First-principles data

GGA-PBEsol predicts that GaAl3N3As in Pm, monoclinic (+1.6% axial strain in the [100] direction) (remark: without LO-TO splitting) has a highest-frequency Γ mode without LO–TO splitting of 696 1/cm. revTPSS gives TaSe2 in R-3m, rhombohedral ((0001) in-plane biaxial strain of +1%) an electronic DOS in a window of about ±0.2 eV centered on the Fermi energy of 0.573 states/eV per atom and an average electron speed at the Fermi level of 4.725 10⁵ m/s. OFR2 gives Mo2Cr3Fe in R-3m, rhombohedral (+1.5% axial strain in the [11-20] direction) an electronic DOS in a window of about ±0.2 eV centered on the Fermi energy of 1.437 states/eV per atom, a strain energy per atom of 2.345 meV atom⁻¹ and a σ (uniaxial, tension positive) of 3.905 GPa. LDA predicts that Sn2Cd2SeTe3 in R3m has an electronic DOS in a window of about ±0.2 eV centered on the Fermi energy of 0.238 states/eV per atom. GGA-PBEsol gives Sr3Ti2GeO9 in P-3m1, trigonal (at the lattice parameters of Sr3Ti2SnO9) a calculated band-gap energy of 2.19 eV. r²SCAN gives In2SSe2 in Cc, monoclinic a volume of 29.2 Å³ per atom. MACE-MPA-0 (machine-learned potential) gives CdZnSnSe4 in I-4 a formation enthalpy of -0.53 eV per atom. GGA-PBEsol gives Ca3Mg2Cu2As4 in P-3m1, trigonal (remark: doubtful: the gap is so narrow that the bands may be inverted) an electron effective mass m* of 0.39 m_e. rev-vdW-DF2 predicts that AlSe in R3m, rhombohedral has a calculated band-gap energy of 1.19 eV. WC predicts that RbLiZrF6 in P312 has a calculated direct band gap of 7.182 eV. GGA-PBEsol gives B4As3P in P-43m, cubic a calculated band-gap energy of 1.06 eV. GGA-PBEsol predicts that KAlS2 in I-42d, tetragonal (at the lattice parameters of KAlSe2) has a lowest optical phonon frequency at Γ (imaginary shown as negative) of 31.53 1/cm, a mean electronic dielectric constant ε∞ of 3.973, a n∞ (orientational average) of 1.993 and a ne − no of -0.066.